orthorhombic Er2SrSe4 (space group No. 62)
functional: r2SCAN+rVV10
electron mass (along b): 0.26 m_e
electron mass (along c): 0.65 m_e
electron mass (along a): 1.0 m_e

orthorhombic NaK3H4 (space group No. 65)
functional: DFT-r2SCAN
electron mass (along a): 0.45 m_e
electron mass (along b): 0.53 m_e
electron mass (along c): 0.65 m_e

C2H7FeO8P (space group P21/c)
functional: r2SCAN+U+rVV10
electron mass (at 5° from the normal to the bc plane): 8.7 m_e
electron mass (at 5° from c): 35 m_e

rhombohedral Pa2LiKS6 (space group No. 146)
functional: r2SCAN+rVV10
electron mass (in the ab plane): 15 m_e
electron mass (along c): 10 m_e

rhombohedral PbSrTe2 (space group No. 166)
functional: r2SCAN+rVV10
electron mass (in the ab plane): 0.20 m_e
electron mass (along c): 1.5 m_e

triclinic Pu3CdRb2O12 (space group No. 1)
functional: DFT-r2SCAN
electron mass (at 14° from [1−10]): 2.1 m_e
electron mass (at 15° from [10−1]): 9.1 m_e

Na3SrEu2BiSb2 (space group Amm2)
functional: r2SCAN+rVV10
electron mass (along a): 0.093 m_e
electron mass (along c): 0.96 m_e
electron mass (along b): 2.6 m_e

tetragonal Mo4Sr3BaO12 (space group No. 129)
functional: r2SCAN+U
electron mass (in the ab plane): 3.2 m_e
electron mass (along c): 10 m_e

monoclinic CrLaF7 (space group No. 14)
functional: r2SCAN+U
electron mass (along a): 12 m_e
electron mass (along b): 27 m_e

triclinic Li2C6H4O8S2·2H2O (space group No. 2)
functional: r2SCAN+rVV10
electron mass (at 3° from a): 3.2 m_e
electron mass (at 5° from the normal to the ac plane): 7.5 m_e

triclinic C13H13O5PW (space group No. 2)
functional: r2SCAN+rVV10
electron mass (along a): 2.0 m_e
electron mass (at 24° from [011]): 26 m_e
electron mass (at 3° from [01−1]): 44 m_e

Rb2Na2CdP2 (space group R-3m)
functional: r2SCAN+rVV10
electron mass (in the ab plane): 0.28 m_e
electron mass (along c): 0.29 m_e

monoclinic B4C (tetraboron carbide) (space group No. 8)
functional: DFT-r2SCAN
electron mass (at 25° from the normal to the ab plane): 0.45 m_e
electron mass (along b): 0.76 m_e
electron mass (at 25° from a): 1.3 m_e

BaHg2(BO3)2 (space group P-1)
functional: DFT-r2SCAN
electron mass (at 14° from b): 0.58 m_e
electron mass (at 27° from the normal to the bc plane): 0.83 m_e
electron mass (at 19° from the normal to the ab plane): 1.1 m_e

triclinic C6H8O4Zn (space group No. 2)
functional: r2SCAN+rVV10
electron mass (at 19° from [1−1−1]): 2.4 m_e
electron mass (at 17° from [01−1]): 6.7 m_e
electron mass (at 33° from [111]): 11 m_e

trigonal WMgLiF6 (space group No. 163)
functional: r2SCAN+U
electron mass (in the ab plane): 0.61 m_e
electron mass (along c): 0.67 m_e

monoclinic Np2KRb3Te6 (space group No. 12)
functional: r2SCAN+rVV10
electron mass (at 7° from the normal to the bc plane): 40 m_e

monoclinic Ti6Ba2O11N2 (space group No. 12)
functional: DFT-r2SCAN
electron mass (along b): 1.6 m_e
electron mass (at 20° from [101]): 23 m_e

triclinic Li2Cs2SiSe4 (space group No. 2)
functional: r2SCAN+rVV10
electron mass (at 19° from b): 0.34 m_e
electron mass (at 19° from the normal to the ab plane): 0.47 m_e
electron mass (at 11° from a): 0.98 m_e

tetragonal YCrO4 (yttrium chromate(V)) (space group No. 98)
functional: r2SCAN+U
electron mass (in the ab plane): 7.0 m_e
electron mass (along c): 2.3 m_e

monoclinic Ca2MnO7P (space group No. 8)
functional: r2SCAN+U
electron mass (along a): 1.6 m_e
electron mass (normal to the ab plane): 9.3 m_e
electron mass (along b): 9.5 m_e

orthorhombic CsSeCN (caesium selenocyanate) (space group No. 62)
functional: r2SCAN+rVV10
electron mass (along a): 0.65 m_e
electron mass (along c): 0.79 m_e
electron mass (along b): 3.6 m_e

triclinic C9H14O4S (space group No. 2)
functional: r2SCAN+rVV10
electron mass (at 3° from the normal to the ac plane): 5.3 m_e
electron mass (at 3° from a): 20 m_e

BaLa2Fe2O7 (space group I4/mmm)
functional: r2SCAN+U
electron mass (in the ab plane): 18 m_e
electron mass (along c): 17 m_e